First-principles data

Compound; Space group; Case; Functional; Remark; Result
gaseous TaCl5(OH2)⁺; -; doublet, cation of: aquapentachlorotantalum; ωB97X-D3(BJ); -; zero point energy (ZPE) 0.865 eV
Cu at the Σ11 (113)[1-10] symmetric tilt grain boundary in fcc Ir; -; substituting for Ir 1.3 Å from the boundary plane, one solute atom per 0.86 nm²; r²SCAN; this method missed its lab check; solute binding energy relative to a substitutional site in bulk Ir, negative if bound -0.23 eV
a-InGaZnO (In:Ga:Zn = 1:3:6); -; "O atom (of a hydroxyl; neighbours Zn at 1.98 Å (which has 5 O), Ga at 2.02 Å (5 O); H at 0.964 Å; 0.96 Å from the defect) at interstitial H (charge -1; as a hydroxyl; nearest metals Zn at 2.5 Å, Ga at 2.5 Å, In at 2.6 Å, Zn at 2.6 Å and Zn at 2.9 Å)"; LAK on r2SCAN geometries; "such values missed their lab check; a learned potential made the glass; metals trap two of the electrons, and in HSE06 such forms are almost never as stable as charge +1; includes a lasting rearrangement of the glass; the sign means little, as η is near 1"; "¹⁷O C_Q -7.21 MHz; electric-field-gradient (EFG) asymmetry η 0.91"
surface-hydroxylated m-HfO2(-111) (2.3 OH_t and 2.3 OH_br per nm²); -; "surface O atom (bonded to 3 Hf, and to Al of the adsorbate; 1.1 Å below the adsorbate-free surface's top heavy atom) beside intact adsorbed AlCl3, adsorption density 0.76 nm⁻²"; PBEsol ΔSCF on r2SCAN+rVV10 geometries; its lab check passed, but had no case like this; "O 1s core-electron binding energy (CEBE) from the adsorbate-free substrate's vacuum level on a scale anchored to one measured line 535.43 eV; binding energy offset of the oxygen 1s photoemission peak from the substrate's own peak 0.09 eV"
monoclinic zirconia; P2_1/c, #14; Zn atom occupying a Zr lattice site, [defect] = 1×10²⁰ cm⁻³, q = -2, ignoring scattering from mobile carriers; HSE06 (partly with r2SCAN force constants) + T-matrix and Boltzmann transport; "the same calculation in r2SCAN missed its lab check on dopants that give free carriers; the defect's scattering is probably a little low; the host's anharmonic force constants fit less well than usual"; "mean phonon-defect scattering rate at 1.5 THz (force-constant perturbation only) 6.3 ns⁻¹; mean phonon-defect scattering rate at 2 THz (force-constant perturbation only) 36 ns⁻¹; mean phonon-defect scattering rate at 3 THz (force-constant perturbation only) 160 ns⁻¹; mean phonon-defect scattering rate at 4 THz (force-constant perturbation only) 130 ns⁻¹; mean phonon-defect scattering rate at 6 THz (force-constant perturbation only) 120 ns⁻¹; mean phonon-defect scattering rate at 8 THz (force-constant perturbation only) 140 ns⁻¹"
the reaction TaBr4* → TaBr3* + Br* on Si-terminated TaSi2(10-12); -; -; rev-vdW-DF2; this method missed its lab check; E_a from the adsorbed reactant 0.04 eV
CoSi2; Fm-3m; fluorite-type structure, in biaxial tension in (100), equal strains in the plane, free along its normal; r²SCAN; -; strain energy E_s at biaxial strain ε = 12% 251.3 meV atom⁻¹
hydroxylated α-Al2O3(0001) (15.3 bridging OH/nm²); -; "N atom (in C10H24MoN3; bonded to 2 C and Mo; accepting an H bond from O) of the adsorbed product of the step O-H* + Mo(NtBu)2(NMe2)2 → O-Mo(NtBu)2(NMe2)* + HNMe2, adsorption density 0.73 nm⁻²"; r2SCAN ΔSCF on r2SCAN+rVV10 geometries; "its lab check passed, but had no case like this; the product may have lower forms"; N 1s core-electron binding energy (CEBE) from the adsorbate-free substrate's vacuum level on a scale anchored to one measured line 402.80 eV
Mo interstitial in a-TiO2; -; q = +6 e, averaged over the simulation cells; r2SCAN+rVV10 on r2SCAN geometries; "not checked against measurements; a learned potential made the glass; a saddle is unconfirmed; a lower path may be missing"; barrier for 10 Å migration out of its deepest site 5.64 eV
amorphous SiO2 with 2.1 OSiMe3 and 2.1 OH per nm², with adsorbed O2; -; coverage 0.69 per nm², reacted: CH3O2 (with CH3 from the surface, on Si); ωB97M-V//r2SCAN+rVV10; "not checked against measurements; one small patch, and a learned potential made the glass; the surface is metastable, as it has a lower form; other products may be lower"; reactive adsorption energy from the gas (negative if exothermic) -1.91 eV
B20 CoSi; P213; Li on Co's site; GGA-PBEsol; not checked against measurements; "defect relaxation volume 1.9 Å³; biaxial strain coefficient of the formation energy, (001) plane, tensile strain positive -35 meV/%; dE_f/dε (uniaxial stress ∥ [100], tensile ε > 0) -13 meV/%"
amorphous Ga2O3; -; "Ga atom (with a share of the trapped electrons; neighbours O at 1.96, 1.97, 1.98 and 2.17 Å; nearest metal Ga at 2.52 Å; 1.72 Å from the defect) at an O vacancy (charge 0; the missing O was bonded to 3 Ga; nearest metals Ga at 1.3 Å, Ga at 1.7 Å, Ga at 2.4 Å, Ga at 3.3 Å and Ga at 3.7 Å)"; LAK on r2SCAN geometries; "such values missed their lab check; a learned potential made the glass"; "⁷¹Ga quadrupolar coupling constant C_Q -17.6 MHz; electric-field-gradient (EFG) asymmetry η 0.31"
amorphous InGaZnO4 with 6.9 OH groups/nm²; -; "C atom (in C2H5; bonded to 2 H and C, and to Ga of the surface) of reacted AlEt3 (split into C4H10Al (on O) and C2H5 (on Ga)), adsorption density 0.86 nm⁻²"; HSE06 ΔSCF on r2SCAN+rVV10 geometries; "its lab check passed, but had no case like this; one small patch, and a learned potential made the glass; the surface is metastable, as it has a lower form; other products may be lower"; C 1s core-electron binding energy (CEBE) from the adsorbate-free substrate's vacuum level on a scale anchored to one measured line 288.93 eV
the reaction ring-C6* → chain-C6* on Si-terminated tetragonal MoSi2(112); -; chain-C6: a chain of bare carbon atoms, ring-C6: a ring of bare carbon atoms; rev-vdW-DF2; "this method missed its lab check; a pose that displaces a surface atom is lower; the surface itself rearranges"; E_a from the adsorbed reactant 0.97 eV
H/Si(100)-(2×1) (1 ML, one H per dimer atom); -; "Mg atom (in C5H5Mg; bonded to 5 C, and to Si of the surface) of the adsorbed product of the step Si-H* + MgCp2 → Si-Mg(C5H5)* + CpH, adsorption density 0.85 nm⁻²"; r2SCAN ΔSCF on r2SCAN+rVV10 geometries; "not checked against measurements; the product may have lower forms"; "core-level Mg 2p3/2 binding-energy shift (relative to Mg bonded to 10 C in gaseous MgCp2) -1.29 eV; initial-state part of the Mg 2p3/2 shift (relative to Mg bonded to 10 C in gaseous MgCp2) 0.67 eV; final-state (screening) part of the Mg 2p3/2 shift (relative to Mg bonded to 10 C in gaseous MgCp2) -1.96 eV"
bare 4H-SiC(11-20) with adsorbed HF; -; coverage 0.93 per nm², reacted: split into F (on Si) and H (on C), 1 F-H bond opened; rev-vdW-DF2//r2SCAN+rVV10; the same calculation in r2SCAN+rVV10 missed its lab check; reactive adsorption energy from the gas (negative if exothermic) -3.67 eV
cubic ruthenium aluminide; Pm-3m, #221; F_{i} diffusion; PBEsol on rescaled r2SCAN geometries; not checked against measurements; "activation barrier for 3D migration neglecting zero-point vibrational energy 0.09 eV; 3D diffusion barrier with r2SCAN zero-point correction 0.07 eV"
the reaction MoCl5(g) + 5/3 NH3(g) → Mo(s) + 5/6 N2(g) + 5 HCl(g); -; -; rev-vdW-DF2; this method missed its lab check, putting depositions too far uphill; "ΔE_elec of reaction 2.07 eV; thermodynamic driving force as ΔG of reaction at 200 °C, each gas at 1 bar -0.35 eV; thermodynamic driving force as ΔG of reaction at 300 °C, each gas at 1 bar -0.75 eV; thermodynamic driving force as ΔG of reaction at 400 °C, each gas at 1 bar -1.16 eV"
bare Cu(111) surface; -; "reaction [C2H5O]* + HfCp(NMe2)3 → NMe2* + [C2H5O]Hf(C5H5)(NMe2)2 (HfCp(NMe2)3 = (cyclopentadienyl)tris(dimethylamido)hafnium) at a full inhibitor layer of ethanol (bound by EtOH → C2H5O* + ½ H2; 4.7 per nm²), less one molecule per cell,, A = 1.48 nm² per cell"; r2SCAN+rVV10; "not checked against measurements; from a constrained structure, not a true saddle"; "saddle-point energy relative to the isolated reactants -0.12 eV; activation barrier from the adsorbed state 0.76 eV"
a free-standing (11-20) film of 10 cation layers cut from wurtzite (P63mc) ZnO; -; with 1 HCl taken up on each face per 29 Å² cell; PBEsol on r2SCAN+rVV10 geometries; not checked against measurements; "surface energy per unit area (mean of both faces, relative to the crystal and free HCl at 0 K) 0.09 J m-2; energy relative to bulk wurtzite (P63mc) and isolated HCl at 0 K 16.3 meV per cation; ΔE per adsorbed HCl with respect to the clean film (negative when adsorption is favored) -1.737 eV"
detachment of the CH2CHCHCHCHCH ring from Ru(cyclo[CH2CHCHCHCHCH])(CO)3* on Ru(10-11), with the ring and Ru(CO)3 both remaining adsorbed; -; -; rev-vdW-DF2; the barrier may be too low, as DFT didn't follow the whole path; "r(Ru···C) of the scissile bond in the transition structure 2.64 angstrom; imaginary frequency of the transition state (magnitude, rigid slab) 47 cm^-1; Bader charge on the adsorbate in the transition state (net) -0.95 e; ZPVE correction to the forward barrier height -0.02 eV"
an O vacancy with added N near the interface of amorphous Al2O3 on amorphous InGaZnO4; -; 2.0 Å into the amorphous Al2O3 from interface 2; HSE; "one site in one model; its depth differs with its charge; this method missed its lab check"; thermodynamic transition level ε(+2/+1) relative to the valence band maximum of amorphous InGaZnO4 1.32 eV
cassiterite (tin dioxide); -; Si atom occupying a Sn lattice site, in the q = 0 charge state; r²SCAN; -; "average partial charge from Bader analysis of 4 oxygen atoms 1.8 Å away from the defect center -1.39 e; average partial charge from Bader analysis of 2 oxygen atoms 1.9 Å away from the defect center -1.38 e; average partial charge from Bader analysis of 2 tin atoms 3.1 Å away from the defect center 2.56 e; average partial charge from Bader analysis of 4 tin atoms 3.6 Å away from the defect center 2.56 e; average partial charge from Bader analysis of 2 oxygen atoms 3.6 Å away from the defect center -1.28 e; Bader charge of one O atom 3.7 Å from the defect center -1.28 e"
one Co atom on free-standing monolayer 1T-PtSe2 with one Se vacancy in the upper face; -; -; rev-vdW-DF2 on r2SCAN+rVV10 geometries; the same calculation in r2SCAN+rVV10 missed its lab check; "E_sheet + E_free atom − E_sheet+atom at the most stable site 4.25 eV; transition-state energy for penetration relative to the free atom -2.31 eV; most favorable site energy, adatom on the perfect sheet as reference -1.93 eV; energy of the penetration transition state referenced to the adatom on the pristine sheet 0.01 eV"